{"compound": "a-HfO2 with an OH site density of 6.7 sites/nm²", "system": "reaction O-H* + Hf(NMe2)4 → O-Hf(NMe2)3* + HNMe2 (Hf(NMe2)4 = tetrakis(dimethylamido)hafnium) at a full inhibitor layer of 1-octanethiol (bound by OctSH + OH* → C8H17S* + H2O; 4.2 per nm²), less one molecule per cell,, 1.19 nm² supercell", "method": "optB88-vdW//r2SCAN+rVV10", "remark": "not checked against measurements; an unconfirmed saddle; one patch of a glass that a learned potential made", "transition-state energy relative to the separated reactants [eV]": 0.59, "transition-state energy relative to the adsorbed state [eV]": 1.66, "ΔETS = ETS(with inhibitor) − ETS(without inhibitor), best site on each surface [eV]": 2.61}
{"compound": "bare W(110) slab", "system": "reaction Al(iBu)3 → C12H26Al* + H* (by C-H scission; Al(iBu)3 = triisobutylaluminium) at a full inhibitor layer of butanethiol (bound by BuSH → C4H9S* + ½ H2; 6.1 per nm²), less one molecule per cell,, A = 1.48 nm², P = 10 Pa", "method": "transition-state theory on optB88-vdW//r2SCAN+rVV10", "remark": "not checked against measurements; an unconfirmed saddle; the reference layer relaxed to a lower form; with estimated vibrations", "Arrhenius activation energy Ea with the adsorbed state as initial state, T = 250 °C [eV]": 1.06, "common logarithm of the forward reaction rate coefficient (per second, from the adsorbed state) at 250 °C": 1.6, "log10 of the backward rate constant (s⁻¹) at 250 °C": 9.0, "log10 γ (γ = reaction probability per collision) at 250 °C": -9.2}
{"compound": "bare Cu(111) slab", "system": "triisobutylaluminium adsorbed on a full inhibitor layer of aniline (bound by aniline → C6H6N* + ½ H2; 5.4 per nm²), 1.48 nm² supercell", "method": "r2SCAN+rVV10", "remark": "not checked against measurements", "molecular ΔE_ads (negative for binding) [eV]": -0.67}
{"compound": "bare Ru(0001) slab", "system": "reaction Hf(NMe2)4 → C8H23HfN4* + H* (by C-H scission; Hf(NMe2)4 = tetrakis(dimethylamido)hafnium) at a full inhibitor layer of butyltrihydroxysilane (bound by Si(nBu)(OH)3 → SiC4H11O3* + ½ H2; 5.1 per nm²), less one molecule per cell,, 1.57 nm² supercell", "method": "r2SCAN+rVV10", "remark": "not checked against measurements; from a constrained structure, not a true saddle; the reference layer relaxed to a lower form", "transition-state energy relative to the separated reactants [eV]": 1.64, "transition-state energy relative to the adsorbed state [eV]": 2.27, "ΔETS = ETS(with inhibitor) − ETS(without inhibitor), best site on each surface [eV]": 5.21}
{"compound": "bare TiN(100) slab", "system": "reaction AlH3(NMe3) → AlH3* + NMe3* (AlH3(NMe3) = trihydrido(trimethylamine)aluminium), 1.16 nm² supercell", "method": "rev-vdW-DF2//r2SCAN+rVV10", "remark": "r2SCAN+rVV10 missed its lab check on barriers; a lower path may exist; its electronic state is in doubt; the saddle may be that of another motion", "transition-state energy relative to the adsorbed state [eV]": 0.57, "transition-state energy relative to the separated reactants [eV]": -1.30}
{"compound": "a-SiO2 with an OH site density of 4.1 sites/nm²", "system": "reaction Mo(CO)6 → Mo(CO)5* + CO at a full inhibitor layer of octylphosphonic acid (bound by OctPO3H2 + OH* → PC8H18O3* + H2O; 4.1 per nm²), less one molecule per cell,, 1.45 nm² supercell", "method": "r2SCAN+rVV10", "remark": "an unconfirmed saddle; one patch of a glass that a learned potential made; the reference layer relaxed to a lower form; the slab has a lower form", "length of the reacting Mo–O bond in the transition-state structure [Å]": 2.89, "length of the reacting Mo–C bond in the transition-state structure [Å]": 3.04}